Calculated properties

* cubic FeCo(110)/orthorhombic BaZnOS(011) interface: r²SCAN+rVV10 (remark: this method failed a lab check: work of separation) ideal work of separation 1.41 J m-2
* tetragonal WSi2(110)/orthorhombic Bi2GeO5(100) interface: r²SCAN+rVV10 (remark: this method failed a lab check: work of separation) ideal work of separation 1.86 J m-2
* monoclinic MnPS3(001)/hexagonal Si3N4(10-10) stack: r²SCAN+rVV10 with HSE06 band edges VBM of MnPS3 relative to Si3N4 -0.308 eV, CBM of MnPS3 relative to Si3N4 -3.11 eV
* rhombohedral RbSmSe2(10-14)/rock-salt MgO(100) stack: r²SCAN+rVV10 with HSE06 band edges (remark: 4f levels left out) VBM of RbSmSe2 relative to MgO 1.86 eV, CBM of RbSmSe2 relative to MgO -2.32 eV